(110) SrGeN₂ surface (I-42d, tetragonal), 6.0 Å thick film / vdW-DF-cx / CBM depth below vacuum: 1.8 eV
Mn₄RhCo₃ (I4/mmm, tetragonal) / DFT (r2SCAN) / a-axis lattice constant: 4.084 Å / c-axis length: 11.62 Å / ρ_calc: 8.556 g/cc / average distance from each atom to its closest neighbor: 2.491 Å / separation of the closest pair of atoms: 2.476 Å
MoRuGe, (11-20)-cut slab, around 8 Å in thickness, indices relative to the ordered structure's axes, outermost Ru exchanged for Pd / DFT (PBEsol) / N(E) within ~0.2 eV of EF: 0.805 states/eV per atom
LaFe2Si (R-3m), (11-20) surface, 8.1 Å film / DFT (PBEsol) / N(E) within ~0.2 eV of EF: 0.941 states/eV per atom / spin polarization ratio near the Fermi energy: -16.93 % / largest local magnetic moment (spin contribution): 1.505 μ_B
Hg₂ZnTe₃ (P3m1, trigonal), In on the Hg site (site 1 of 2), site fraction 1/8 / DFT (r2SCAN) / a-axis lattice constant: 4.564 Å / c-axis length: 11.18 Å / average distance from the dopant site to its 4 nearest neighbors: 2.841 Å / volumetric strain based on volume per atom: 1.492 %
Zr₂TiNbN₄ (P-6m2, hexagonal), neutral Zr-on-Nb antisite, 72-atom supercell, referenced to the pure elements / hybrid DFT (HSE06) (remark: doubtful: it includes the strain energy of another functional's geometry) / ΔEf: -1.2 eV
(100) HfGe₂BiO₈ surface (I-4m2, tetragonal), 10.2 Å thick film / r²SCAN+D3(BJ) / surface energy σ: 0.9 J/m2
W₃Se₂S₃Te (Cm, monoclinic) / vdW-DF (remark: doubtful: it includes the strain energy of another functional's geometry) / formation energy from the elements: -0.5 eV atom⁻¹
TiTa (Cmmm, orthorhombic) / hybrid DFT (HSE06) / N(E) within ~0.2 eV of EF: 1.097 states/eV per atom
Ta2NbGa2 (P4/mbm), (100) surface, 6.8 Å film / DFT (r2SCAN) / N(E) within ~0.2 eV of EF: 0.760 states/eV per atom
Ag₆Al (R-3, rhombohedral) / DFT-LDA (remark: doubtful: it includes the strain energy of another functional's geometry) / formation energy from the elements: 0.0 eV atom⁻¹
Sn4SeTe3 (Cmmm), As substituting for Se, 1 in 4 / hybrid DFT (HSE06) / computed highest occupied to lowest unoccupied eigenvalue gap: 0.000 eV